Computed values

BaCaAg2As2 [P-3m1], +0.75% uniaxial strain along [11-20] | evGW0@r²SCAN | theoretical smallest direct gap 0.298 eV